## In-Ga-Zn oxide (amorphous, 5:1:3 metal atomic ratio), Zn atom (bonded to 3 O; to 4 O without the defect; 1.73 Å from the defect) at an O vacancy (charge 0; the missing O was bonded to 1 Ga and 2 Zn; nearest metals Ga at 1.6 Å, Zn at 1.7 Å, Zn at 1.7 Å, Zn at 3.0 Å and Zn at 3.2 Å)
r²SCAN results
remark: such values missed their lab check; a learned potential made the glass; the sign means little, as η is near 1
⁶⁷Zn NQCC (C_Q): 10.3 MHz
asymmetry parameter of the nuclear quadrupole interaction: 0.91

## amorphous Ga-Zn mixed oxide with a molar Ga-to-Zn ratio of 2:1, Zn atom (bonded to 4 O; 3.98 Å from the defect) at an O vacancy holding one H (charge +1; as H on metal; the missing O was bonded to 2 Ga and 2 Zn; nearest metals Ga at 1.8 Å, Zn at 2.1 Å, Ga at 2.4 Å, Zn at 2.6 Å and Ga at 3.4 Å)
HSE06 on r2SCAN geometries results
remark: such values missed their lab check; a learned potential made the glass
⁶⁷Zn NQCC (C_Q): -7.4 MHz

## In-Ga-Zn oxide (amorphous, 1:3:6 metal atomic ratio), Zn atom (bonded to 4 O; 3.80 Å from the defect) at interstitial H (charge +1; as a hydroxyl; nearest metals Zn at 2.2 Å, Zn at 2.4 Å, Zn at 2.4 Å, Ga at 2.6 Å and Zn at 2.8 Å)
LAK on r2SCAN geometries results
remark: such values missed their lab check; a learned potential made the glass; includes a lasting rearrangement of the glass; the sign means little, as η is near 1
⁶⁷Zn NQCC (C_Q): 14.6 MHz

## amorphous Ga-Zn mixed oxide with a molar Ga-to-Zn ratio of 1:5, Zn atom (bonded to 4 O; 3.15 Å from the defect) at interstitial H (charge +1; as a hydroxyl; nearest metals Zn at 2.3 Å, Zn at 2.4 Å, Zn at 2.5 Å, Zn at 2.7 Å and Zn at 2.7 Å)
LAK on r2SCAN geometries results
remark: such values missed their lab check; a learned potential made the glass; includes a lasting rearrangement of the glass
⁶⁷Zn NQCC (C_Q): 15.7 MHz

## In-Ga-Zn oxide (amorphous, 1:1:2 metal atomic ratio), Zn atom (bonded to 4 O; 3.83 Å from the defect) at an O vacancy holding one H (charge -1; as H on metal; the missing O was bonded to 2 In and 2 Zn; nearest metals Zn at 1.6 Å, In at 1.9 Å, Zn at 2.3 Å, In at 2.8 Å and Zn at 3.5 Å)
HSE06 on r2SCAN geometries results
remark: such values missed their lab check; a learned potential made the glass; metals trap two of the electrons, and in HSE06 such forms are almost never as stable as charge +1
⁶⁷Zn NQCC (C_Q): -13.6 MHz

## amorphous-phase InGaZnO4, Zn atom (bonded to 4 O; 3.81 Å from the defect) at an O vacancy (charge 0; the missing O was bonded to 1 In, 1 Ga and 1 Zn; nearest metals In at 1.6 Å, Ga at 1.7 Å, Zn at 2.2 Å, Zn at 3.0 Å and Ga at 3.6 Å)
r²SCAN results
remark: such values missed their lab check; a learned potential made the glass
⁶⁷Zn NQCC (C_Q): 19.3 MHz
asymmetry parameter of the nuclear quadrupole interaction: 0.75

## amorphous In-Zn mixed oxide with a molar In-to-Zn ratio of 1:1, Zn atom (bonded to 4 O; 2.71 Å from the defect) at interstitial H (charge +1; as a hydroxyl; nearest metals Zn at 2.5 Å, Zn at 2.6 Å, Zn at 2.6 Å, Zn at 2.7 Å and Zn at 2.7 Å)
r²SCAN results
remark: such values missed their lab check; a learned potential made the glass; the structure isn't a minimum in HSE06; includes a lasting rearrangement of the glass
⁶⁷Zn NQCC (C_Q): 20.8 MHz
asymmetry parameter of the nuclear quadrupole interaction: 0.60

## amorphous In-Ga-Zn oxide (In:Ga:Zn = 2:1:1), Zn atom (bonded to 4 O; 3.40 Å from the defect) at interstitial H (charge -1; as a hydroxyl; nearest metals In at 2.6 Å, In at 2.6 Å, Ga at 2.6 Å, In at 3.0 Å and In at 3.1 Å)
r²SCAN results
remark: such values missed their lab check; a learned potential made the glass; it may ionize in a larger cell; metals trap two of the electrons, and in HSE06 such forms are almost never as stable as charge +1; includes a lasting rearrangement of the glass
⁶⁷Zn NQCC (C_Q): 18.4 MHz
asymmetry parameter of the nuclear quadrupole interaction: 0.49

## In-Ga-Zn oxide (amorphous, 1:1:4 metal atomic ratio), Zn atom (bonded to 4 O; 2.73 Å from the defect) at interstitial H (charge -1; as a hydroxyl; nearest metals Zn at 2.2 Å, Zn at 2.3 Å, In at 2.5 Å, Zn at 2.7 Å and Zn at 2.9 Å)
r²SCAN results
remark: such values missed their lab check; a learned potential made the glass; metals trap two of the electrons, and in HSE06 such forms are almost never as stable as charge +1; includes a lasting rearrangement of the glass
⁶⁷Zn NQCC (C_Q): 27.1 MHz
asymmetry parameter of the nuclear quadrupole interaction: 0.68

## amorphous Ga-Zn mixed oxide with a molar Ga-to-Zn ratio of 1:1, Zn atom (with a share of the trapped electrons; neighbours O at 2.01, 2.20 and 2.27 Å; nearest metal Zn at 2.49 Å; 2.59 Å from the defect) at interstitial H (charge -1; as a hydroxyl; nearest metals Zn at 2.5 Å, Ga at 2.6 Å, Zn at 2.6 Å, Zn at 2.6 Å and Zn at 2.6 Å)
LAK on r2SCAN geometries results
remark: such values missed their lab check; a learned potential made the glass; it may ionize in a larger cell; metals trap two of the electrons, and in HSE06 such forms are almost never as stable as charge +1; includes a lasting rearrangement of the glass; the sign means little, as η is near 1
⁶⁷Zn NQCC (C_Q): 21.0 MHz
asymmetry parameter of the nuclear quadrupole interaction: 0.94

## In-Ga-Zn oxide (amorphous, 5:1:6 metal atomic ratio), Zn atom (bonded to 4 O; 3.15 Å from the defect) at an O vacancy holding one H (charge -1; as H on metal; the missing O was bonded to 1 In, 1 Ga and 1 Zn; nearest metals In at 1.7 Å, In at 2.0 Å, In at 2.3 Å, Zn at 2.3 Å and Zn at 3.7 Å)
r²SCAN results
remark: such values missed their lab check; a learned potential made the glass; the structure isn't a minimum in HSE06; metals trap two of the electrons, and in HSE06 such forms are almost never as stable as charge +1
⁶⁷Zn NQCC (C_Q): 41.9 MHz
asymmetry parameter of the nuclear quadrupole interaction: 0.53

## In-Ga-Zn oxide (amorphous, 2:1:3 metal atomic ratio), Zn atom (with a share of the trapped electrons; neighbours O at 1.96, 2.01 and 2.07 Å; nearest metal In at 2.59 Å; 3.77 Å from the defect) at an O vacancy holding one H (charge -1; as H on metal; the missing O was bonded to 2 In and 2 Zn; nearest metals Zn at 1.9 Å, In at 1.9 Å, Zn at 2.3 Å, In at 2.6 Å and Zn at 3.7 Å)
LAK on r2SCAN geometries results
remark: such values missed their lab check; a learned potential made the glass; it may ionize in a larger cell; metals trap two of the electrons, and in HSE06 such forms are almost never as stable as charge +1
⁶⁷Zn NQCC (C_Q): 15.2 MHz
asymmetry parameter of the nuclear quadrupole interaction: 0.40

## In-Ga-Zn oxide (amorphous, 4:1:1 metal atomic ratio), Zn atom (bonded to 4 O; 2.60 Å from the defect) at interstitial H (charge +1; as a hydroxyl; nearest metals In at 2.6 Å, Zn at 2.6 Å, In at 2.7 Å, In at 2.8 Å and Ga at 3.2 Å)
LAK on r2SCAN geometries results
remark: such values missed their lab check; a learned potential made the glass
⁶⁷Zn NQCC (C_Q): 25.8 MHz

## amorphous In-Ga-Zn oxide (In:Ga:Zn = 3:1:2), Zn atom (bonded to 4 O at 1.88 to 2.17 Å), defect-free, quenched sample 5
HSE06 on r2SCAN geometries results
remark: such values missed their lab check; a learned potential made the glass
⁶⁷Zn NQCC (C_Q): 39.3 MHz

## amorphous In-Zn mixed oxide with a molar In-to-Zn ratio of 1:5, Zn atom (bonded to 4 O; 2.40 Å from the defect) at interstitial H (charge +1; as a hydroxyl; nearest metals Zn at 2.4 Å, Zn at 2.5 Å, Zn at 2.5 Å, Zn at 2.6 Å and Zn at 2.7 Å)
LAK on r2SCAN geometries results
remark: such values missed their lab check; a learned potential made the glass; includes a lasting rearrangement of the glass
⁶⁷Zn NQCC (C_Q): -16.6 MHz

## In-Ga-Zn oxide (amorphous, 4:2:3 metal atomic ratio), Zn atom (bonded to 4 O at 1.93 to 2.11 Å), defect-free, quenched sample 4
LAK on r2SCAN geometries results
remark: such values missed their lab check; a learned potential made the glass
⁶⁷Zn NQCC (C_Q): 14.9 MHz

## In-Ga-Zn oxide (amorphous, 2:2:1 metal atomic ratio), Zn atom (bonded to 5 O; 3.27 Å from the defect) at interstitial H (charge -1; as a hydroxyl; nearest metals Zn at 2.5 Å, In at 2.7 Å, Zn at 2.7 Å, In at 3.0 Å and Ga at 3.1 Å)
HSE06 on r2SCAN geometries results
remark: such values missed their lab check; a learned potential made the glass; metals trap two of the electrons, and in HSE06 such forms are almost never as stable as charge +1; the sign means little, as η is near 1
⁶⁷Zn NQCC (C_Q): 19.1 MHz

## amorphous In-Ga-Zn oxide (In:Ga:Zn = 2:1:2), Zn atom (bonded to 5 O at 2.05 to 2.20 Å), defect-free, quenched sample 2
r²SCAN results
remark: such values missed their lab check; a learned potential made the glass
⁶⁷Zn NQCC (C_Q): -17.9 MHz
asymmetry parameter of the nuclear quadrupole interaction: 0.24

## amorphous Ga-Zn mixed oxide with a molar Ga-to-Zn ratio of 1:2, Zn atom (bonded to 4 O; 3.26 Å from the defect) at interstitial H (charge +1; as a hydroxyl; nearest metals Zn at 2.5 Å, Zn at 2.5 Å, Zn at 2.5 Å, Zn at 2.9 Å and Ga at 2.9 Å)
HSE06 on r2SCAN geometries results
remark: such values missed their lab check; a learned potential made the glass
⁶⁷Zn NQCC (C_Q): -14.5 MHz

## amorphous In-Zn mixed oxide with a molar In-to-Zn ratio of 1:3, Zn atom (bonded to 4 O at 1.90 to 2.18 Å), defect-free, quenched sample 3
HSE06 on r2SCAN geometries results
remark: such values missed their lab check; a learned potential made the glass
⁶⁷Zn NQCC (C_Q): 28.3 MHz